scandium trialuminide (Al$_{3}$Sc) (Pm-3m), freestanding (100) thin film (t = 0.61 nm), 3 atomic layers, Al-terminated on both sides, ordered N adlayer of 6 atoms/nm² on the top surface, T = 300 K, transport along [011] by r2SCAN (remark: not checked against measurements) -> ballistic electrical conductance per unit transverse length 2.76 G₀/nm, specific ballistic conductance G$_{b}$/A 0.349 ×10¹⁵ S/m², ballistic conductance per unit area normalised by its bulk value 0.611, conductivity relative to bulk at the same constant relaxation time 0.380, G$_{bal}$/G$_{bal}$,clean along the same crystal direction 0.508
copper dialuminide (CuAl$_{2}$) (I4/mcm), freestanding (110) thin film (t = 0.99 nm), 9-layer slab, Al-terminated on both sides, outermost Al–Al interlayer spacing 1.35 Å before relaxation, transport along [1-1-1] at 300 K by PBEsol on rescaled r²SCAN geometries (remark: not checked against measurements) -> ballistic electrical conductance per unit transverse length 12.4 G₀/nm, specific ballistic conductance G$_{b}$/A 0.969 ×10¹⁵ S/m², ballistic conductance per unit area normalised by its bulk value 0.986, conductivity relative to bulk at the same constant relaxation time 0.781
nickel monoaluminide (NiAl) (Pm-3m), freestanding (110) thin film (t = 1.21 nm), 6-atomic-layer slab, ordered F adsorption on the top side at a coverage of 8.6 × 10¹⁴ atoms/cm², conduction along [1-10] at 300 K by r2SCAN (remark: not checked against measurements) -> G$_{ball}$/W (ΔE$_{F}$ = -0.2 eV) 13.2 G₀/nm, G$_{ball}$/W (ΔE$_{F}$ = -0.1 eV) 14.2 G₀/nm, G$_{ball}$/W (ΔE$_{F}$ = +0.1 eV) 12.9 G₀/nm, G$_{ball}$/W (ΔE$_{F}$ = +0.2 eV) 11.6 G₀/nm
rhodium (Rh) (Fm-3m), freestanding (111) thin film (t = 1.32 nm), 6-layer slab at 300 K, current in the [10-1] direction by RPBE on rescaled r²SCAN geometries (remark: not checked against measurements; functionals differ widely on its moments) -> ballistic electrical conductance per unit transverse length 31.4 G₀/nm, specific ballistic conductance G$_{b}$/A 1.82 ×10¹⁵ S/m², ballistic conductance per unit area normalised by its bulk value 0.807, conductivity relative to bulk at the same constant relaxation time 0.631
iridium (Ir) (Fm-3m), freestanding (100) thin film (t = 1.73 nm), 9-layer slab at 300 K, current in the [011] direction by r2SCAN (remark: not checked against measurements) -> G$_{ball}$/W (ΔE$_{F}$ = -0.2 eV) 36.0 G₀/nm, G$_{ball}$/W (ΔE$_{F}$ = -0.1 eV) 34.4 G₀/nm, G$_{ball}$/W (ΔE$_{F}$ = +0.1 eV) 38.2 G₀/nm, G$_{ball}$/W (ΔE$_{F}$ = +0.2 eV) 38.6 G₀/nm
rhodium aluminide (RhAl) (Pm-3m), freestanding (110) thin film (t = 0.42 nm), 2-layer slab at 300 K, current in the [1-10] direction by r2SCAN (remark: not checked against measurements) -> ballistic electrical conductance per unit transverse length 5.61 G₀/nm, specific ballistic conductance G$_{b}$/A 1.03 ×10¹⁵ S/m², ballistic conductance per unit area normalised by its bulk value 2.51, conductivity relative to bulk at the same constant relaxation time 1.94
WSi2 (I4/mmm), free-standing 2.27 nm thick (110) film, 10 atomic layers, 300 K, current along [1-10] by RPBE on rescaled r²SCAN geometries (remark: not checked against measurements) -> G$_{ball}$/W (ΔE$_{F}$ = -0.2 eV) 9.41 G₀/nm, G$_{ball}$/W (ΔE$_{F}$ = -0.1 eV) 7.94 G₀/nm, G$_{ball}$/W (ΔE$_{F}$ = +0.1 eV) 9.93 G₀/nm, G$_{ball}$/W (ΔE$_{F}$ = +0.2 eV) 9.65 G₀/nm
MoP (P-6m2), free-standing 0.48 nm thick (0001) film, 3 atomic layers, both faces Mo-terminated, 300 K, current along [11-20] by r2SCAN (remark: not checked against measurements) -> G$_{ball}$/W (ΔE$_{F}$ = -0.2 eV) 8.16 G₀/nm, G$_{ball}$/W (ΔE$_{F}$ = -0.1 eV) 7.43 G₀/nm, G$_{ball}$/W (ΔE$_{F}$ = +0.1 eV) 7.73 G₀/nm, G$_{ball}$/W (ΔE$_{F}$ = +0.2 eV) 8.13 G₀/nm
CoSi2 (Fm-3m), free-standing 1.24 nm thick (100) film, 9 atomic layers, both faces Si-terminated, 300 K, current along [001] by r2SCAN (remark: not checked against measurements) -> G$_{ball}$/W (ΔE$_{F}$ = -0.2 eV) 15.3 G₀/nm, G$_{ball}$/W (ΔE$_{F}$ = -0.1 eV) 15.4 G₀/nm, G$_{ball}$/W (ΔE$_{F}$ = +0.1 eV) 13.4 G₀/nm, G$_{ball}$/W (ΔE$_{F}$ = +0.2 eV) 13.0 G₀/nm
ruthenium (Ru) (P6$_{3}$/mmc), freestanding (0001) thin film (t = 1.71 nm), 8-atomic-layer slab, ordered O adsorption on the top side at a coverage of 7.9 × 10¹⁴ atoms/cm², conduction along [11-20] at 300 K by PBEsol on rescaled r²SCAN geometries (remark: not checked against measurements) -> G$_{ball}$/W (ΔE$_{F}$ = -0.2 eV) 27.4 G₀/nm, G$_{ball}$/W (ΔE$_{F}$ = -0.1 eV) 26.7 G₀/nm, G$_{ball}$/W (ΔE$_{F}$ = +0.1 eV) 28.6 G₀/nm, G$_{ball}$/W (ΔE$_{F}$ = +0.2 eV) 28.9 G₀/nm
molybdenum (Mo) (Im-3m), freestanding (111) thin film (t = 2.28 nm), 25-layer slab at 300 K, current in the [10-1] direction by r2SCAN (remark: not checked against measurements) -> G$_{ball}$/W (ΔE$_{F}$ = -0.2 eV) 16.5 G₀/nm, G$_{ball}$/W (ΔE$_{F}$ = -0.1 eV) 14.0 G₀/nm, G$_{ball}$/W (ΔE$_{F}$ = +0.1 eV) 14.0 G₀/nm, G$_{ball}$/W (ΔE$_{F}$ = +0.2 eV) 16.7 G₀/nm
molybdenum disilicide (MoSi$_{2}$) (I4/mmm), freestanding (110) thin film (t = 0.68 nm), 3-layer slab at 300 K, current in the [1-10] direction by RPBE on rescaled r²SCAN geometries (remark: not checked against measurements) -> ballistic electrical conductance per unit transverse length 5.57 G₀/nm, specific ballistic conductance G$_{b}$/A 0.630 ×10¹⁵ S/m², ballistic conductance per unit area normalised by its bulk value 5.44, conductivity relative to bulk at the same constant relaxation time 4.13